First-principles data

1. MnCoPd$_{2}$ in C2/m: PBEsol density of states within about 0.2 eV of the Fermi energy 0.970 states/eV per atom, ⟨v$_{F}$⟩ 2.896 10⁵ m/s, spin polarization P close to the Fermi level -48.68 %, maximum local spin moment 3.470 μB
2. W$_{2}$FeB$_{2}$ in P4/mbm, uniaxial [001] strain of +0.5%: PBEsol density of states within about 0.2 eV of the Fermi energy 0.508 states/eV per atom, spin polarization P close to the Fermi level -44.02 %, maximum local spin moment 1.509 μB, local orbital moment on the most magnetic species 0.106 μB, E$_{strain}$ 0.289 meV per atom, uniaxial stress σ (positive in tension) 1.695 GPa